Calculated properties

| crystal | symmetry | case | theory | remark | result | measured |
|---|---|---|---|---|---|---|
| cubic SrF2 | Fm-3m | started as Pnma | AFQMC | doubtful: a label or description may not fit the structure that was computed | cohesive energy 5.369 eV per atom | cohesive energy = 5.28 eV per atom (heats of formation) |
| LiCdInSe3 | Cm | biaxial ε∥ = +1.2%, (001) plane | DFT-PBEsol | - | total energy per atom referenced to zero strain 1.199 meV per atom; direction-averaged in-plane stress σip (positive for tension) 0.600 GPa | - |
| Cu2SnCl6 | R3 | biaxial ε∥ = -3%, (0001) plane | r2SCAN+D3(BJ) | without LO-TO splitting | ω_max(Γ) 313 cm⁻¹ | - |
| BaCaScTaO6 | F-43m | - | DFT (r2SCAN) | - | E_form -3.42 eV per atom | - |
| B2NP | P-4m2 | at 8 gigapascals | hybrid DFT (HSE06) | - | calculated band-gap energy 1.24 eV | - |
| hcp gold | P63/mmc | - | DFT (r2SCAN) | - | intrinsic resistivity at 300 K 3.4 μΩ-cm | Au (fcc, Fm-3m): resistivity = 2.3 μΩ cm (293 K) |
| Co2Al2Si | P-3m1 | - | DFT (LDA) | - | calculated band-gap energy 0.00 eV | - |
| GaAl2As3 | P3m1 | biaxial ε∥ = +1%, (10-10) plane | DFT (r2SCAN) | - | V/N 23.2 Å³/atom | - |
| MgTiRuIr | F-43m | -2% biaxial strain in the (111) plane | OFR2 | - | V/N 14.1 Å³/atom | - |
| NbSn | P213 | - | hybrid DFT (HSE06) | - | calculated band-gap energy 0.00 eV | - |
| Fe3Al2Pb | P-3m1 | - | PBEsol+DMFT | - | largest long-lived d-shell local moment in the paramagnetic state 0.545 Bohr magnetons; largest instantaneous d-shell magnetic moment 1.744 Bohr magnetons; quasi-particle mass in units of the bare band mass 1.650 | - |
| KRuO3 | P21/m | - | hybrid DFT (HSE06) | doubtful: it includes the strain energy of another functional's geometry | E_form -1.16 eV per atom | - |